According to DFT (LDA), Pd (Fm-3m) (remark: doubtful) has a near-Fermi-level density of states (DOS, window half-width ≈ 0.4 eV) of 1.583 states/eV per atom.
At the DFT (LDA) level, Mo (Im-3m) shows a near-Fermi-level density of states (DOS, window half-width ≈ 0.4 eV) of 0.643 states/eV per atom.